Simulation summary

Ti2AgCu (P4mm) / r²SCAN+SOC (remark: doubtful: it includes the strain energy of another functional's geometry) / formation energy per atom -0.08 eV atom⁻¹
scandium indium oxide (ScInO₃) (R3c, #161) / PBEsol / formation energy per atom -2.62 eV atom⁻¹
TiSn2S3Se3 (R3) / SevenNet-0+D3(BJ) (machine-learned potential) / formation energy per atom -0.75 eV atom⁻¹
Rb₂B₂SeS₅ (P2₁, #4) / PBEsol / formation energy per atom -0.74 eV atom⁻¹
TaWS₂Se₂ (Cm, #8), ultrathin sheet, 1-layer slab / LDA (remark: doubtful: it includes the strain energy of another functional's geometry) / formation energy per atom -0.84 eV atom⁻¹
lithium gallium aluminum oxide (Li₂GaAlO₄) (C222₁, #20) / PBE / formation energy per atom -2.36 eV atom⁻¹
magnesium zinc cadmium oxide (Mg₂ZnCd₃O₆) (Cm, #8) / SevenNet-l3i5 (machine-learned potential) / formation energy per atom -1.57 eV atom⁻¹
Pb4SnSeTe4 (Imm2) / PET-MAD-S 1.6 (machine-learned potential) / formation energy per atom -0.50 eV atom⁻¹
hafnium tin selenide (HfSn₂Se₆) (C2/m, #12) / optB88-vdW (remark: doubtful: it includes the strain energy of another functional's geometry) / formation energy per atom -0.65 eV atom⁻¹
Ga2TeSe (R3m), sheet, 1 layer / PET-MAD-S 1.6+D3(BJ) (machine-learned potential) / formation energy per atom -0.48 eV atom⁻¹
intermetallic AlPb₃ (Pm-3m, #221) / PET-MAD-S 1.6 (machine-learned potential) / formation energy per atom 0.23 eV atom⁻¹
AlIn₂GaAs₂P₂ (Cmm2, #35) / MS2 (remark: doubtful: it includes the strain energy of another functional's geometry) / formation energy per atom -0.36 eV atom⁻¹
CdZnSeTe (P3m1, #156) / MACE-MPA-0 (machine-learned potential) / formation energy per atom -0.58 eV atom⁻¹
Sn₂SeS₃ (R-3m, #166) / PBE / formation energy per atom -0.37 eV atom⁻¹
Mg₄Ge₂SnSiN₈ (P1, #1) / optB88-vdW / formation energy per atom -0.94 eV atom⁻¹
tin germanide (Sn₃Ge₅) (P-43m, #215) / LDA / formation energy per atom 0.05 eV atom⁻¹
Cd2YBiO4Br2 (Pm) / revPBE / formation energy per atom -1.57 eV atom⁻¹
hafnium zirconium nitride (HfZr₃N₄) (Cmmm, #65) / PBE / formation energy per atom -1.75 eV atom⁻¹
Hf₂TiGeO₈ (P2, #3) / PBE / formation energy per atom -2.91 eV atom⁻¹
GaAl₃PAs₃ (Pm, #6) / PET-OMAD-S (machine-learned potential) / formation energy per atom -0.42 eV atom⁻¹
molybdenum rhenium sulfide (MoReS₄) (Cm, #8), ultrathin sheet, 1-layer slab / LDA / formation energy per atom -0.78 eV atom⁻¹
SnSiO₄ (C222₁, #20) / PBEsol / formation energy per atom -2.06 eV atom⁻¹
HfTiTa2O8 (I4/mmm) / PBE (remark: doubtful: it includes the strain energy of another functional's geometry) / formation energy per atom -2.72 eV atom⁻¹
SnGeS2 (Pmc21), sheet, 1 layer / LDA (remark: doubtful: it includes the strain energy of another functional's geometry) / formation energy per atom -0.32 eV atom⁻¹
BiSbSTe₂ (Pm, #6) / LDA / formation energy per atom -0.18 eV atom⁻¹
indium gallium telluride (In₃GaTe₄) (Cmcm, #63) / PET-MAD-S 1.6 (machine-learned potential) / formation energy per atom -0.39 eV atom⁻¹
Zn3Al2Si3N8 (Pm) / PBE+D3 (remark: doubtful: it includes the strain energy of another functional's geometry) / formation energy per atom -0.85 eV atom⁻¹
cotunnite-type calcium hydride (Pnma, #62) / PET-OMat-S+D3(BJ) (machine-learned potential) / formation energy per atom -0.66 eV atom⁻¹ [lab value: formation enthalpy -0.653 eV/atom (298.15 K)]
strontium zirconium lead oxide (Sr₂ZrPbO₆) (P4/mbm, #127) / PBE / formation energy per atom -2.49 eV atom⁻¹
SrMgAlTaO6 (F-43m) / PBE / formation energy per atom -2.77 eV atom⁻¹
NiAg2Cu3 (C2/m) / PBEsol / formation energy per atom 0.14 eV atom⁻¹
Ni2SeTe (P4mm) / r2SCAN (remark: doubtful: it includes the strain energy of another functional's geometry) / formation energy per atom -0.19 eV atom⁻¹